Simulation summary

We ran r2SCAN ΔSCF on a Ga atom (neighbours O at 1.82, 1.86 and 1.87 Å; H at 1.60 Å; nearest metal Ga at 3.14 Å; 1.6 Å from the defect) at an O vacancy holding two H (charge 0; as two H on metals; the missing O was bonded to 1 In, 1 Ga and 1 Zn; nearest metals Ga at 1.8 Å, Zn at 2.2 Å, In at 2.3 Å, Zn at 2.8 Å and Ga at 3.6 Å) in a-InGaZnO4 (remark: not checked against measurements; a learned potential made the glass; includes a lasting rearrangement of the glass) and found that its core-level Ga 2p binding-energy shift (relative to its element's mean in the defect-free film) is 0.27 eV.